First-principles data

Q: What does PBEsol give for CoCuAl2 [Cmme]?
A: The bulk modulus is 160 GPa.

Task: estimate the r2SCAN result for Sc3Pt2Ag3 [P-62m].
Answer: bulk modulus 105 GPa

Q: What does PBEsol give for FePt2Au [R-3m]?
A: The bulk modulus is 223 GPa.

Q: What does PBEsol give for ordered CdSe0.25Te0.75 [Amm2]?
A: The bulk modulus is 44 GPa.

Q: What does MACE-MPA-0 (machine-learned potential) give for Ca2HfO4 [Pbam]?
A: The bulk modulus is 129 GPa.

Q: What does PET-MAD-S 1.6 (machine-learned potential) give for Lu8C3N [R-3m]?
A: The bulk modulus is 60 GPa.

Q: What does MACE-MPA-0 (machine-learned potential) give for La2NiPdZn [Cm]?
A: The bulk modulus is 65 GPa.

Q: What does MACE-MPA-0 (machine-learned potential) give for AgAuCu4Ga2Te8 [Imm2]?
A: The bulk modulus is 45 GPa.

Q: What does MACE-MPA-0 (machine-learned potential) give for ordered LaNiGe0.5Si0.5 [P-6m2]?
A: The bulk modulus is 76 GPa.

Q: What does PBEsol give for Ti2VC [P63/mmc]?
A: The bulk modulus is 160 GPa.

Q: What does PET-OMat-S (machine-learned potential) give for Fe2Co2Ni [I4mm]?
A: The bulk modulus is 152 GPa.

Q: What does PBEsol give for RuIrO4 [I41md]?
A: The bulk modulus is 293 GPa.